DFT results

aqueous [B(C6H5O7)(OH)]⁻ (tetrahedral, singlet, ligand bound by 1 alcohol O and 2 carboxyl O, protonated at carboxyl O; ligand, in any protonation state: citrate) was studied in B3LYP-D4/C-PCM with 12 explicit outer waters, where its mean B–O bond length (alcohol O of the ligand) equals 1.461 Å, its average bond distance between B and the carboxyl O of the ligand equals 1.524 Å, its average B–O(hydroxide) bond length equals 1.401 Å, its number of hydrogen bonds donated to outer-sphere water molecules equals 1 and its number of HOH···solute hydrogen bonds from the outer waters equals 6.